Simulation summary

crystal & system & functional & remark & result \\
\hline
amorphous InGaZnO$_{4}$ (a-InGaZnO$_{4}$) & In atom (bonded to 6 O; 3.93 Å from the defect) at interstitial H (charge -1; as H on metal; nearest metals Ga at 1.8 Å, In at 2.0 Å, Ga at 2.9 Å, In at 2.9 Å and In at 3.0 Å) & HSE06 on r²SCAN geometries & such values missed their lab check, which had only other elements; a learned potential made the glass; usually not the lowest form at this charge & ¹¹⁵In quadrupolar coupling constant C_Q 109 MHz \\
methylated a-SiO$_{2}$ slab modeling SiOCH, bearing 2.8 Si-CH$_{3}$ groups and 1.4 OH groups per nm² & reaction O-[C3H9Si]* + Ru(acac)3 → O-Ru(acac)2* + [C3H9Si]acac (Ru(acac)3 = tris(acetylacetonato)ruthenium) at a full inhibitor layer of (dimethylamino)trimethylsilane (bound by SiMe3(NMe2) + H* → SiC3H9* + C2H7N; 0.7 per nm²), 1.45 nm² cell, gas at 10 Pa & transition-state theory on HSE06-D3(BJ)//r²SCAN+rVV10 & not checked against measurements; a higher saddle may lie on the way; crowded by its periodic images; from a constrained structure, not a true saddle; one patch of a glass that a learned potential made; the slab may have a lower form; with estimated vibrations & log10 of the forward rate constant from the adsorbed state (s⁻¹) at 250 °C -19.0 \\